Calculated properties

crystal; space group; case; measured; method; result
TaAl₂; Immm, orthorhombic; -; -; r2SCAN; magnetic moment per atom 0.00 μB per atom
ZnAlAsS; R3m; -; -; HSE06 with spin-orbit coupling where it matters, at 300 K; n-type DOS effective mass md* at the HSE06 level 0.20 m₀
YAlGeO₅; Pbam, orthorhombic; -; -; HSE06; "calculated minimum direct band gap 6.04 eV; calculated electronic band gap Eg with SOC included 6.03 eV; mass density 5.29 g/cc; formation energy ΔEcp relative to the most competing phases -13 meV per atom"
InGa₂Sb₃; Cc, monoclinic; -; -; HSE06+D3; "calculated minimum direct band gap 0.89 eV; calculated electronic band gap Eg with SOC included 0.65 eV; mass density 5.83 g/cc; formation energy ΔEcp relative to the most competing phases 8 meV per atom"
Sc₆Se₂S₃; C2/m, monoclinic; -; -; phonons alone in r²SCAN, at 300 K; "electron MFP at 300 K (r²SCAN, incl. SOC correction if any) 5.2 nm; ρph(300 K) 58.43 micro-ohm cm"
CuHg2AlS4; I-42m; -; -; r²SCAN+rVV10; atomic volume 21.6 A^3/atom
Sc₂WO₆; P321, trigonal; -; -; HSE06; calculated minimum direct band gap 4.67 eV
PbCu₂O₂; C2/c, monoclinic; -; -; AMSET without the carriers' screening of phonons (r²SCAN's bands fitted to HSE06's, with spin-orbit coupling); "n-type carrier mobility at 600 K computed with AMSET 20 cm2/V·s; AMSET power factor at 600 K and optimal electron doping 3.8 μW/(cm K²); Seebeck coefficient calculated with AMSET at 600 K and an electron concentration of 10¹⁹ cm⁻³ -285 μV/K; peak n-type ZT at 600 K with an assumed lattice thermal conductivity 0.19; μe (AMSET, 600 K, second-best axis) 20 cm2/V·s; Fröhlich scattering rate for electrons in the pristine material at 600 K 194.1 per ps"
YSc₃S₆; R3̄, rhombohedral; -; -; r²SCAN+rVV10; atomic volume 22.5 A^3/atom
NaCl-type tin arsenide; -; -; -; PBEsol; magnetic moment per atom 0.00 μB per atom
orthorhombic magnesium silicon nitride; -; temperature: 300; thermal conductivity 21.9 W/(m K) (ceramic); Boltzmann equation in the hybrid HSE06; "average lattice thermal conductivity at 300 K from the Boltzmann transport equation (HSE06) 58.05 W/(m K); HSE06-BTE phonon thermal conductivity at 300 K, minimised over all directions 53.72 W/(m K); ratio of maximum to minimum directional lattice thermal conductivity at 300 K from the Boltzmann transport equation with HSE06 1.14; average phonon linewidth as a percentage of frequency at 300 K from a BTE calculation at the HSE06 level 0.42 %; off-diagonal fraction κOD/κL at 300 K from phonon Boltzmann transport at the HSE06 level 0.57 %"
(015)-oriented MoPd₂ surface; Immm, orthorhombic; -; -; r²SCAN+rVV10; specific surface energy 2.73 J/m2
Ba₃O₂Cl; P3̄m1, trigonal; -; -; r2SCAN; "mass density 5.47 g/cc; formation energy ΔEcp relative to the most competing phases 71 meV per atom; crystal binding energy relative to isolated atoms 4.71 eV/atom; DOS at the Fermi level 0.29 per eV per atom"
Sc₂Mg₃Ag₃; R3m, rhombohedral; -; -; r2SCAN; enthalpy of formation -0.20 eV/atom
Sc₂ZrN₃; Immm, orthorhombic; -; -; r2SCAN; enthalpy of formation -2.15 eV/atom
Y₃InO₆; Ia3̄, cubic; element: O; -; the Bethe-Salpeter equation for an X-ray absorption spectrum (on r²SCAN's bands); Bethe–Salpeter O 1s photoabsorption cross section at the lowest-energy peak 1.48 Mb
ErZn₂; Imma, orthorhombic; -; -; phonons alone in r²SCAN, at 300 K; mean free path of conduction electrons at 300 K with the r2SCAN meta-GGA 5.8 nm
TiW₃P₄; P6̄m2, hexagonal; -; -; r2SCAN; atomic volume 14.6 A^3/atom
Ba₃Lu₄O₉; R3, rhombohedral; -; -; r²SCAN+rVV10, an upper bound; "E_nonpolar − E_polar 1.7 meV per atom; polarization switching barrier 1.7 meV per atom"
SrHf(BO3)2; R-3; -; -; HSE06; maximum directional lattice thermal conductivity κ_lat at T = 300 K (BTE with HSE06 force constants) 5.64 W/(m K)
AgGa₂AsSe₂; I4̄m2, tetragonal; temperature: 300, grain: 1; -; r²SCAN+rVV10; r2SCAN BTE lattice thermal conductivity along c at 300 K 0.73 W/(m K)
CuCd2GaS4; Cm; -; -; r2SCAN; calculated band gap Eg 0.28 eV
LiGeNbO₅; Pnma, orthorhombic; -; -; the Bethe-Salpeter equation (on r²SCAN's bands); "BSE-calculated electron–hole binding energy of the lowest-lying spin-singlet exciton 1.501 eV; singlet–triplet energy gap ΔEST 275.2 meV; splitting between the lowest singlet and the first non-dark singlet 145 meV"
zircon (ZrSiO₄); -; -; -; Boltzmann equation in r²SCAN; "fractional contribution of intermode tunnelling to κph at T = 600 K from the phonon Boltzmann equation in r2SCAN 6.00 %; r2SCAN Boltzmann-transport lattice thermal conductivity anisotropy (highest/lowest direction) at 600 K 1.19; κ_lat along the lowest-conductivity axis (T = 600 K, BTE, r²SCAN) 9.58 W/(m K); mean fractional phonon linewidth at T = 600 K from r²SCAN Boltzmann transport calculations 1.90 %; average lattice thermal conductivity at 600 K (r2SCAN) 10.19 W/(m K)"
Li2GeSe3; Cmc21; -; -; strained cells' levels (r²SCAN, without spin-orbit coupling); electron deformation potential 1.9 eV
BaCu₂GeS₄; P3₁21, trigonal; -; -; r2SCAN; "shear modulus μ 34 GPa; elastic modulus (E) 86 GPa"
Co2B; I4/mcm; species: O2; -; r2SCAN; "negative of the reaction energy for O₂ uptake 7.71 eV per molecule; first-step gravimetric O₂ capacity 18.7 %"
(101̄1)-oriented Sc₉Al₃N₂ surface; P3̄m1, trigonal; -; -; r2SCAN; specific surface energy 1.40 J/m2
SrSi₄O₉; P321, trigonal; -; -; HSE06; calculated band gap Eg 6.62 eV
(101̄0)-oriented Mg₂Sn₃O₈ surface; P6₃mc, hexagonal; -; -; r2SCAN; specific surface energy 1.46 J/m2
AgCd₃InS₅; P1, triclinic; -; -; r2SCAN; "mass density 4.77 g/cc; formation energy ΔEcp relative to the most competing phases 5 meV per atom; crystal binding energy relative to isolated atoms 3.03 eV/atom"
InCrTeO₆; P3̄1c, trigonal; -; -; r²SCAN, with HSE06's ε∞; static dielectric constant 10.8